Calculated properties

When the neutral Ca vacancy (V$_{Ca}$) (next to 3 Au, 1 Ca and 12 Pd) in monoclinic Ca$_{3}$Pd$_{8}$Au (space group Cm) (relative to the pure elements, supercell of 36 atoms) is calculated with DFT-PBEsol, the energy of formation is 4.13 eV.
When the neutral O vacancy (V$_{O}$) (site 2 of 6) in monoclinic ZrTiGe$_{4}$O$_{12}$ (space group C2) (relative to the pure elements, supercell of 36 atoms) is calculated with DFT (r2SCAN), the energy of formation is 4.53 eV.
When a neutral Ga-on-Au antisite (Ga$_{Au}$) (site 4 of 4) in triclinic MgAu$_{8}$Ga$_{2}$ (space group P$\bar{1}$) (relative to the pure elements, supercell of 33 atoms) is calculated with DFT (r2SCAN), the energy of formation is 0.27 eV.
When a neutral Nb vacancy (site 2 of 3) in Nb5Mo3 (space group P4/mmm) (32-atom cell, Nb-rich) is calculated with hybrid DFT (HSE06) (remark: doubtful: it includes the strain energy of another functional's geometry), the energy of formation is 4.41 eV.